Calculated properties

TiNbB4 in Immm | SevenNet-0 (machine-learned potential) | heat of formation: -0.94 eV/atom
InGaAlP3 in P3m1 | DFT-PBE | theoretical width of the largest electronic gap close to E_F: 0.989 eV | theoretical highest occupied to lowest unoccupied eigenvalue gap: 0.989 eV
cubic Na2MoO4, neutral sodium monovacancy, 28-atom cell | DFT-PBEsol | total spin moment per cell: 1 μ_B | maximum site-projected spin moment: 0.089 μ_B
MgReN2 (11-20) surface in P6_3/mmc, no. 194, 4.3 Å film | DFT-r2SCAN | average nearest-neighbor distance: 1.893 angstrom | film thickness t from the outermost nuclear positions: 3.134 angstrom | shortest interatomic distance: 1.812 angstrom
CuAuSn in I4/mmm, no. 139 | DFT-PBEsol | heat of formation: -0.13 eV/atom
AuAlS3 (010) surface in Cc, no. 9, 11.3 Å film | DFT-PBE | IP: 6.12 eV
BaSi in Cmcm, (100) surface, 9.9 Å film | DFT-PBEsol | vacuum work function: 2.69 eV
L12 Ni3Pd in Pm-3m, (111) surface, 8.4 Å film | DFT (LDA) | vacuum work function: 5.43 eV